| crystal | system | method | remark | C 1s core-level shift (CLS) referenced to C with 3 H and one Ga as bonded neighbors in the free TMGa molecule [eV] |
|---|---|---|---|---|
| (101) surface of α-cristobalite SiO2 with a single-silanol density of 4.9 nm⁻² | C atom (in C2H6GaO3; bonded to 2 H, O and Ga) of the adsorbed product of the step O-GaMe2* + O3 → O-GaMe(CH2-OOOH)* (earlier: GaMe3 binds at O-H and loses Me as CH4), coverage 0.61 per nm² | HSE06 ΔSCF on r2SCAN+rVV10 geometries | not checked against measurements; the product may have lower forms | 1.22 |